Crystal; Case; Method; Calculated largest energy gap near the Fermi level [eV]; Calculated energy gap between occupied and unoccupied states [eV]
scheelite ZrGeO₄; Mn incorporated on the Ge sublattice, 1/4 substitution; DFT-r2SCAN; 1.724; 1.724